Computed values

Formula  Case  Theory  Remark  Result
F_O defect in amorphous InGaZnO4  mean over sites, E_F = E_c, versus ½F2 and ½O2  DFT-HSE06  a learned potential made the glass; not checked against measurements; some sites trap no further electrons; some of its traps are shallow in r2SCAN, and may ionise in a larger cell  E_f (q = -1) 0.75 eV
OH-terminated α-cristobalite SiO2(101), 4.9 single SiOH/nm²  reaction O-H* + BCl3 → O-BCl2* + HCl (first ligand exchange), slab model with a 1.63 nm² lateral cell  rev-vdW-DF2//r2SCAN+rVV10  not checked against measurements; other bonds change too  reaction energy from separated reactants to separated products -0.58 eV; ΔE_rxn from the separated reactants to the adsorbed products, prior to desorption -0.98 eV; E_des (product) 0.40 eV